DFT-r2SCAN predicts that KMnGa₃ in Pm3̄m, No. 221 has a modulus of rigidity of 38 GPa and a Young's modulus of 92 GPa. DFT-r2SCAN predicts that orthorhombic zinc silicon nitride in Pna2₁, No. 33 has a modulus of rigidity of 127 GPa and a Young's modulus of 318 GPa. r2SCAN+U gives MoPO₄ in Cmcm, No. 63 a modulus of rigidity of 59 GPa and a Young's modulus of 151 GPa. DFT-r2SCAN predicts that barium carbonate (BaCO₃) in Cmcm, No. 63 has a modulus of rigidity of 19 GPa and a Young's modulus of 51 GPa. DFT-r2SCAN predicts that Pt₂NiIn in I4/mmm, No. 139 has a modulus of rigidity of 67 GPa and a Young's modulus of 181 GPa. DFT-r2SCAN gives Heusler Ru₂FeSn a modulus of rigidity of 101 GPa and a Young's modulus of 263 GPa. r2SCAN+rVV10 gives InGaGeTe in Pmma a modulus of rigidity of 23 GPa and a Young's modulus of 59 GPa. DFT-r2SCAN predicts that YRh3In2 in P-3m1 has a modulus of rigidity of 62 GPa and a Young's modulus of 164 GPa. r2SCAN+U gives Cu₂Cr₂GeO₆ in C2/m, No. 12 a modulus of rigidity of 49 GPa and a Young's modulus of 131 GPa. r2SCAN+rVV10 predicts that MgMn2Te3 in I-4m2 has a modulus of rigidity of 12 GPa and a Young's modulus of 33 GPa. DFT-PBEsol predicts that Zr₈CoNi₅Pd₃Pb₈ in R3m, No. 160 has a modulus of rigidity of 57 GPa and a Young's modulus of 149 GPa. DFT-r2SCAN predicts that K2BaMgI6 in Cmc21 has a modulus of rigidity of 4 GPa and a Young's modulus of 12 GPa.